Simulation summary

Compound	System	Method	Remark	Binding energy E_b of the ruthenium 3d5/2 level with respect to the Fermi energy after calibration to one experimental line [eV]	Binding energy offset of the ruthenium 3d5/2 photoemission peak from the substrate's own peak [eV]	Initial-state component of the Ru 3d5/2 binding energy shift with respect to the substrate line [eV]	Final-state relaxation term in BE(Ru 3d5/2) − BE(substrate Ru 3d5/2) [eV]
clean Ru(0001)	surface Ru atom (bonded to 9 Ru, and to N of the adsorbate; 0.1 Å above the adsorbate-free surface's top heavy atom) beside reacted SiMe3(NHSiMe3) (split into C5H16NSi2 (on Ru) and CH3 (on Ru)), adsorbed at an areal density of 0.99/nm²	r2SCAN ΔSCF on r2SCAN+rVV10 geometries	its lab check passed, but had no case like this; other products may be lower	279.83	-0.16	-0.14	-0.02